Simulation summary

* amorphous SiO2 with 4.1 OH per nm², C atom (in C6H16HfN2; bonded to 3 H and C; one of 2 alike) of the adsorbed product of the step O-H* + O-Hf(NEtMe)3* → (O)2Hf(NEtMe)2* + HNEtMe (earlier: Hf(NEtMe)4 binds at O-H and loses NEtMe as HNEtMe), coverage 0.69 per nm²: PBEsol ΔSCF on r²SCAN+rVV10 geometries (remark: not checked against measurements; one small patch, and a learned potential made the glass; the surface is metastable, as it has a lower form; the product may have lower forms) carbon 1s core-electron binding energy shift (ΔCEBE) from the C site with 3 H and one C as bonded neighbours in an isolated TEMAH molecule -0.30 eV